Computed values

| Formula | Case | Theory | Remark | Mean initial-state chemical shift in O 1s binding energy with respect to the same sites in the defect-free host [eV] |
|---|---|---|---|---|
| amorphous InGaZnO4 | 13 O atoms (those within 4 Å of the defect) at an O vacancy holding one H (charge +1; as H on metal; the missing O was bonded to 1 In, 1 Ga and 1 Zn; nearest metals Zn at 2.0 Å, Ga at 2.0 Å, In at 2.5 Å, Ga at 2.7 Å and Ga at 3.1 Å) | r2SCAN | not checked against measurements; a learned potential made the glass; without the cell's charged background, about 0.2 eV higher per unit of positive charge | 0.08 |